First-principles data

## Sc6AsP2Sb3 in C2/m
r2SCAN+D3(BJ) results
electronic DOS in a window of about ±0.4 eV centered on the Fermi energy: 0.194 states/eV per atom

## NiCu2Al in R3m, (11-20)-oriented surface, 5.2 Å slab
LDA results
work function: 4.35 eV

## Ca2Cu2CoO2S2 in I4/mmm
BEEF-vdW results
remark: doubtful
magnetic moment: 0.14 μB per atom

## WPt3 in Pmmn, (100)-oriented surface, 4.5 Å slab
HSE06 results
electronic DOS in a window of about ±0.2 eV centered on the Fermi energy: 0.505 states/eV per atom